Computed values

With r²SCAN with semicore states, we obtain for a Ga atom (bonded to 4 O at 1.80 to 1.89 Å) in amorphous In-Ga-Zn-O (In:Ga:Zn = 1:1:2) (quenched, defect-free, sample ID 3) (remark: such values missed their lab check; a learned potential made the glass) a ⁷¹Ga quadrupole coupling constant (C_Q) of 17.5 MHz.